RPBE//r2SCAN+rVV10 predicts that the etch step (*O)3SnF + HF(g) + H2O(g) → (*O)2SnF2···*OH + H2O(g) (HF adding across the Sn-O back bond, with H2O as the proton's relay; Sn in place of the reacting Si atom) on α-cristobalite SiO2(101) with 4.9 single silanols per nm² (1.63 nm² cell) (remark: not checked against measurements) has a ΔE_ads of the co-adsorbed reactant pair (negative if favorable) of -0.55 eV, an E(separated products) − E(separated reactants) of -0.39 eV, a ΔE_rxn (separated reactants → separated products, best site found) of -0.46 eV, a ΔE (separated reactants → adsorbed products) of -0.77 eV and a desorption energy of the gas-phase product of 0.39 eV.
HSE06-D3(BJ)//r2SCAN+rVV10 gives the etch step (*Si)SiHF2 + HF(g) + H2O(g) → *SiH + H2O(g) + SiHF3(g) (HF breaking the last Si-Si back bond, with H2O as the proton's relay) on Si(111), with one H on each top Si atom (1.15 nm² cell) (remark: not checked against measurements) a pre-reaction coadsorption energy of both molecules, negative when bound of -0.77 eV, an E_rxn, isolated reactants to isolated products of -1.17 eV, a ΔE_rxn (separated reactants → adsorbed products, before desorption) of -1.57 eV and a total desorption energy of both gaseous products of 0.40 eV.